Calculated properties

crystal	symmetry	case	theory	remark	calculated VBM–CBM gap [eV]
V$_{3}$Mn$_{2}$Al$_{2}$(10-11) surface	R-3m	10.6 Å film	DFT-r2SCAN	doubtful	0.00
CaAuAl$_{2}$(001) surface	Cmcm	14.0 Å film	DFT-PBEsol	-	0.00